B2 ScPt
functional: DFT (r2SCAN)
C_abs/V of a small sphere in water (400–700 nm): 33 μm²/μm³
C_abs/V of a small sphere in water (700–1350 nm): 5.4 μm²/μm³

YZr2Al6 (space group P6/mmm)
functional: DFT (r2SCAN)
C_abs/V of a small sphere in water (400–700 nm): 11 μm²/μm³
C_abs/V of a small sphere in water (700–1350 nm): 5.2 μm²/μm³